Simulation summary

formula	system	functional	remark	result
gas-phase protolysis MoO2(acac)2 + H2O2 → MoO2(acac)(OOH) + Hacac	Hacac: acetylacetone (enol), acac: acetylacetonate	ωB97M-V//ωB97X-D3(BJ)	this method missed its lab check on transition metals' reaction enthalpies	enthalpy of reaction at 298 K 29.1 kJ mol⁻¹; reaction free energy ΔG at 100 °C and 1 bar 18.0 kJ mol⁻¹; reaction free energy ΔG at 200 °C and 1 bar 14.7 kJ mol⁻¹; reaction free energy ΔG at 300 °C and 1 bar 11.3 kJ mol⁻¹; reaction free energy ΔG at 400 °C and 1 bar 7.9 kJ mol⁻¹
Si(100)-(2×1) slab with one OH at the same end of every dimer in a row and one H at the opposite end	C atom (in a molecule with no bond to the surface; bonded to 3 C) of intact adsorbed benzaldehyde, coverage 0.85 per nm²	HSE06 ΔSCF on r2SCAN+rVV10 geometries	its lab check passed, but had no case like this; the surface is metastable, as it has a lower form; at best metastable, as a reacted form is lower; less sure, as electrons probably drifted into a level that the hole pulls down	E<sub>B</sub>(C 1s) (adsorbate-free surface E<sub>vac</sub> = 0, calibrated to one experimental line) 290.27 eV